Calculated properties

[r²SCAN+D3(BJ)] tetragonal hafnium(IV) oxide: calculated smallest direct gap = 5.336 eV [observed: HfO2 (phase not stated): smallest direct gap = 5.9 eV]
[LDA] alpha-CsCl (space group Pm-3m), (110) surface, 14.4 Å film: calculated smallest direct gap = 4.347 eV [observed: bulk CsCl (Pm-3m): band gap = 8.3 eV]
[PBE+D3(BJ)] orthorhombic KO4Cl, (0 0 1) surface, 10.9 Å thick film: calculated smallest direct gap = 5.606 eV [observed: bulk KO4Cl (Pnma): band gap = 6.0 eV (approximate value)]
[PBE] In3P2As (space group Imm2), (100) surface, 4.2 Å film: calculated smallest direct gap = 1.901 eV
[HSEsol] θ-aluminum(III) oxide (space group No. 12), (1 0 0) surface, 17.4 Å thick film: calculated smallest direct gap = 6.163 eV [observed: bulk Al2O3 (α (sapphire), R-3c): band gap = 8.8 eV]
[HSE06@PBE] Mo1 S1 Se1 (space group No. 164), sheet, 2L: calculated smallest direct gap = 2.238 eV
[LDA] GaTeCl (space group Pnnm): calculated smallest direct gap = 2.179 eV
[r²SCAN+D3(BJ)] rock salt barium monoselenide (space group No. 225), (0 0 1) surface, 10.0 Å thick film: calculated smallest direct gap = 2.331 eV [observed: bulk BaSe (NaCl structure, Fm-3m): smallest direct gap = 3.66 eV (2 K, at X)]